Computed values

r²SCAN run on B diffusion along the Ir Σ5(001) twist GB (fcc) (remark: this method missed its lab check) finished: relative energy of substitutional B, referenced to the most stable B state there = 0.83 eV, interstitial boron energy relative to the most stable boron state there = 0.00 eV